- amorphous SiO2 bearing 2.1 trimethylsiloxy (OSiMe3) groups and 2.1 OH groups per nm², one impact of a neutral 50 eV Ar atom, incident along the normal, aimed at a point 0.1 Å from the highest Si atom, on a line that passes 1.55 Å from H 1.8 Å above the top and 1.67 Å from H 1.9 Å above the top, slab at 0 K: r2SCAN molecular dynamics (remark: not checked against measurements; the total energy wasn't well conserved; one trajectory, not a mean; a learned potential made the glass) final kinetic energy of the scattered Ar atom 1.37 eV, retained energy fraction of reflected Ar 2.7 %